formula	symmetry	method	calculated band gap with spin-orbit coupling [eV]
Pd$_3$Bi$_2$As$_2$	P2$_1$/c	hybrid DFT (HSE06)	0.00